DFT results

## LaScO3 (010) covered by Fe (110)
r²SCAN+rVV10 with HSE06 band edges results
Schottky barrier height for electrons: 2.70 eV

## Ir3Ga7 (Im-3m)
r²SCAN results
zz component of the Ir electric-field-gradient tensor in its principal axis system: -19.0 ×10²¹ V/m²
quadrupole asymmetry parameter for iridium: 0.00
magnitude of C_Q(Ir): 374 MHz
highest nuclear quadrupole resonance frequency of iridium: 187 MHz

## AlV3O9 (C2/c), Al_{V}, Wyck. 4e, frac. coords 0 0.49 0.25, defect's lowest-energy growth limit
r²SCAN with HSE06 band edges results
defect formation energy ΔH_D,q (q = +1, E_F = E_V): 3.01 eV
defect formation energy ΔH_D,q (q = 0, E_F = E_V): 4.46 eV
defect formation energy ΔH_D,q (q = -1, E_F = E_V): 5.76 eV
defect formation energy ΔH_D,q (q = -2, E_F = E_V): 8.46 eV

## SrCoZnGe2 (I-4m2)
r²SCAN with spin–orbit coupling results
MAE per unit volume: 0.23 MJ/m³
anisotropy energy E_ani: 0.14 meV per magnetic atom